DFT results

## amorphous InZnO_x (In/Zn = 1/2), O atom (bonded to 4 Zn; 3.35 Å from the defect) at an O vacancy (charge 0; the missing O was bonded to 1 In and 2 Zn; nearest metals Zn at 1.6 Å, Zn at 1.6 Å, In at 1.9 Å, Zn at 3.3 Å and Zn at 3.4 Å)
r2SCAN meta-GGA results
remark: not checked against measurements; a learned potential made the glass; with the core hole its sign may differ
initial-state chemical shift of the O 1s binding energy from its mean in the defect-free film: 0.14 eV
initial-state O 1s core-level shift (CLS) from the same atom's binding energy in the pristine structure: -0.02 eV

## single aluminum vacancy near the interface of fully strained Al₀.₂₅Ga₀.₇₅N on (0001)-oriented GaN, 1.0 Å inside Al₀.₂₅Ga₀.₇₅N, measured from interface 2 with the N-polar (000-1) face of GaN, bonded to 4 N
TASK results
remark: one site in one model; the defect moves or rebonds away from this site; the same calculation in HSE06 missed its lab check
effective correlation energy U_eff at charge state +3: 1.38 eV

## reaction WO2Cl2(g) + 3/2 HCHO(g) → W(s) + 3/2 CO2(g) + 2 HCl(g) + 1/2 H2O(g)
optB88-vdW//rev-vdW-DF2 results
remark: this method missed its lab check, putting depositions too far uphill
reaction energy (electronic): 0.56 eV
free energy change of the reaction at 200 °C, 1 bar of each gas: -0.25 eV
free energy change of the reaction at 300 °C, 1 bar of each gas: -0.41 eV
free energy change of the reaction at 400 °C, 1 bar of each gas: -0.56 eV

## clean Ni(111) single-crystal surface, ordered monolayer of the phosphonic acid C12H24F3O3P (R-PO(OH)2 → RPO3H* + ½ H2, R = 12,12,12-trifluorododecyl), 1-molecule cell, 4.81 molecules/nm²
BEEF-vdW on rev-vdW-DF2 geometries results
remark: not checked against measurements; uncertain by about 0.2 μB
FM slab spin moment difference, coated minus uncoated: 0.2 μB per molecule

## gas-phase dissociative ionization e⁻ + Se(NH2)(OtBu) → Se(OtBu) + NH2⁺ + 2 e⁻
r²SCAN-D4//ωB97X-D3(BJ) results
remark: not checked against measurements
thermodynamic energy threshold E_thr at 0 K: 13.48 eV

## Fe interstitial impurity inside a free-standing octahedral (1T) PtSe₂ monolayer
HSE06 hybrid DFT results
remark: a hybrid suits the metal reservoir poorly; not checked against measurements
formation enthalpy of the neutral defect with respect to bcc Fe: 1.27 eV

## amorphous Ga₂O₃ (a-Ga₂O₃), Ga atom (neighbours O at 1.85, 1.89 and 1.98 Å; nearest metal Ga at 3.14 Å; 2.42 Å from the defect) with the most spin in its sphere at an O vacancy with one H 3.4 Å away (charge 0; as H on metal; the missing O was bonded to 3 Ga; the metals nearest to the vacant site are Ga at 2.2 Å, Ga at 2.4 Å, Ga at 2.6 Å, Ga at 3.1 Å and Ga at 3.3 Å)
r2SCAN meta-GGA results
remark: a learned potential made the glass; this form is never the stable one in HSE06
s contribution to the local spin moment in the PAW sphere: 0.230 electrons
np↑ − np↓ within the atomic PAW sphere: 0.144 electrons
on-site d spin population (PAW sphere): -0.004 electrons

## ordered Mg₀.₁₂₅Zn₀.₈₇₅Se [F-43m], substitutional Sr on the Mg site (SrMg), ordered phase of the alloy
DD-RSH-CAM results
shortest Sr–Se separation, defect charge +2: 2.86 angstrom
off-centre displacement of the Sr atom at charge +2: 1.78 angstrom
shortest Sr–Se separation, defect charge 0: 2.83 angstrom
off-centre displacement of the Sr atom at charge 0: 0.04 angstrom

## Ir(CH₂CHCH₂)(CO)₃ adsorbed on CO-precovered Ir(211) with 7.7 CO per nm², slab area 1.82 × 10⁻¹⁴ cm² per cell
rev-vdW-DF2 results
remark: an adsorbed state may be short-lived; it may split as it lands
q_ads (Bader): -0.14 e
adsorption-induced work function change: -0.19 eV
maximum harmonic vibrational wavenumber of the adsorbate: 3116 cm^-1

## ordered Ga₀.₁₂₅Al₀.₈₇₅N [Cm], substitutional vanadium on the Ga site, ordered phase of the alloy
DD-RSH-CAM results
remark: this method missed its lab check
highest thermodynamically stable charge state: 2 e
lowest thermodynamically stable charge state: -1 e

## amorphous SiOCN with 11 at.% H (Si₄₀O₄₀N₁₈C₁₀H₁₄ model), reaction Si-O + HBr → Si-Br + H-O of one molecule with one Si-O bond, single typical site: bond length 1.64 Å, Si under attack with 2 O and 2 C neighbors, departing O with 2 Si neighbors and a bond angle of 120°
transition-state theory on r²SCAN+rVV10 results
remark: not checked against measurements; the glass is a bond-switching model; rough, as the saddle's unstable mode wasn't resolved; a higher saddle may lie on the way; no tunnelling or back reaction
log₁₀ A (pre-exponential factor A in s⁻¹, with zero-point correction, 25 °C): 11.2
log10 of the first-order rate constant in s⁻¹ at 400 °C for a molecule adjacent to the bond: 3.1
log10(r/s⁻¹) for the per-bond rate r at 400 °C and an equilibrium gas pressure of 1 bar: -11.6
log₁₀ A (pre-exponential factor A in s⁻¹, with zero-point correction, 400 °C): 11.8
log10 of the first-order rate constant in s⁻¹ at 900 °C for a molecule adjacent to the bond: 7.0
log10(r/s⁻¹) for the per-bond rate r at 900 °C and an equilibrium gas pressure of 1 bar: -4.5

## Se vacancy with added 2 F near the interface of amorphous Al2O3 on monolayer WSe2, within 1L WSe₂, 1.6 Å away from interface no. 1
r²SCAN+rVV10 results
remark: one site in one model; includes a wider rearrangement of the stack; not checked against measurements
binding energy (positive if bound) relative to 2 separate atoms of interstitial F 0.1 Å into the amorphous Al2O3 (Fermi level at the VBM of monolayer WSe2): 1.94 eV
binding energy (positive if bound) relative to 2 separate atoms of interstitial F 0.1 Å into the amorphous Al2O3 (Fermi level at mid-gap of monolayer WSe2): 0.53 eV